ZrO₂ (Pca2₁), film orientation (101), biaxial strain -3%, switching mode uniform, path with polar and spacer layers exchanged
functional: r2SCAN+rVV10
average anion displacement relative to the cations: 0.624 Å
path-averaged Z* per anion: -1.99 e

cubic CdSe (space group F4̄3m, No. 216), sheared along [11̄0] on (111), cell otherwise free to relax
functional: RPBE
true shear stress τ at γ = 21%: 1.93 GPa
true shear stress τ at γ = 24.5%: 2.13 GPa
true shear stress τ at γ = 28%: 2.30 GPa
true shear stress τ at γ = 31.5%: 2.42 GPa
true shear stress τ at γ = 35%: 2.50 GPa
true shear stress τ at γ = 36.9%: 2.51 GPa

the reactant complex of the gas-phase ligand exchange Hf(CH3)3I + Al(CH3)3 → Hf(CH3)4 + Al(CH3)2I, singlet
functional: ωB97X-D3(BJ)
d(Hf–I) for the bond broken by the reaction: 2.71 Å
Mayer bond order of the reaction's scissile Hf–I bond: 1.14
d(Al–C) for the bond broken by the reaction: 2.04 Å
Mayer bond order of the reaction's scissile Al–C bond: 0.73
Hf-C internuclear distance for the bond formed in going from reactants to products: 2.58 Å
MBO(Hf–C) for the bond formed during the reaction: 0.41

c-BN, interstitial vanadium, lowest-energy state along the hop path
functional: hybrid DFT (HSE06)
remark: a rival form or path lies close; not checked against measurements
trace of the relaxation volume tensor for q = +2, EF at the VBM: 18.7 Å^3
relaxation volume in charge state +2 with the Fermi level at the conduction band minimum: 19.7 Å^3